{"compound": "BaWF6", "space_group": "Fm-3m", "system": "-1% uniaxial strain along [001]", "method": "vdW-DF3-opt1", "strain energy per atom [meV/atom]": 0.928, "applied uniaxial stress (σ > 0 for tension) [GPa]": -1.285}
{"compound": "rock-salt ZrN", "system": "-2.4% biaxial strain parallel to (111)", "method": "MACE-MPA-0 (machine-learned potential)", "strain energy per atom [meV/atom]": 18.23, "mean biaxial stress (tension positive) [GPa]": -10.23}
{"compound": "CsSrH2F", "space_group": "P4/mmm, #123", "system": "+1% biaxial strain parallel to (001)", "method": "CHGNet 0.3.0 (machine-learned potential)", "strain energy per atom [meV/atom]": 0.787, "mean biaxial stress (tension positive) [GPa]": 0.506}
{"compound": "Ge3Si2", "space_group": "R-3m", "system": "+3% biaxial strain in the (0001) plane", "method": "GFN1-xTB (tight binding)", "strain energy per atom [meV/atom]": 18.50, "mean biaxial stress (tension positive) [GPa]": 3.952}
{"compound": "CrMn2Ni", "space_group": "P4/mmm, #123", "system": "ε_[100] = +1.5%, uniaxial", "method": "PET-OMat-S (machine-learned potential)", "strain energy per atom [meV/atom]": 0.242, "applied uniaxial stress (σ > 0 for tension) [GPa]": 0.418}
{"compound": "FeSi-type RuGe", "system": "ε_[110] = +0.5%, uniaxial", "method": "DFT (PBEsol)", "strain energy per atom [meV/atom]": 0.266, "applied uniaxial stress (σ > 0 for tension) [GPa]": 1.209}
{"compound": "ordered In0.25Al0.75P0.25As0.75", "space_group": "Pmm2, #25", "system": "ε_[010] = -2%, uniaxial", "method": "PET-MAD-S 1.6 (machine-learned potential)", "strain energy per atom [meV/atom]": 2.984, "applied uniaxial stress (σ > 0 for tension) [GPa]": -2.053}
{"compound": "YScAl2N4", "space_group": "R3m, #160", "system": "-0.8% biaxial strain parallel to (10-10)", "method": "DFT (PBEsol)", "strain energy per atom [meV/atom]": 1.991, "mean biaxial stress (tension positive) [GPa]": -3.667}
{"compound": "Cs2SrF4", "space_group": "I4/mmm, #139", "system": "-1% biaxial strain parallel to (001)", "method": "PET-OMAD-S+D3(BJ) (machine-learned potential)", "strain energy per atom [meV/atom]": 1.190, "mean biaxial stress (tension positive) [GPa]": -0.868}
{"compound": "Sr2AlO3H", "space_group": "I4mm, #107", "system": "+1.5% biaxial strain parallel to (110)", "method": "r²SCAN+rVV10", "strain energy per atom [meV/atom]": 4.405, "mean biaxial stress (tension positive) [GPa]": 3.553}
{"compound": "ordered In1.5Ga0.5NAs", "space_group": "Cm, #8", "system": "+1% (010) biaxial strain, out-of-plane dimension fixed", "method": "HSE06 hybrid DFT", "strain energy per atom [meV/atom]": 2.648, "mean biaxial stress (tension positive) [GPa]": 2.108}
{"compound": "ordered Ga0.75Al0.25P", "space_group": "R3m, #160", "system": "ε_[0001] = -0.8%, uniaxial", "method": "PET-MAD-S 1.6 (machine-learned potential)", "strain energy per atom [meV/atom]": 0.563, "applied uniaxial stress (σ > 0 for tension) [GPa]": -1.166}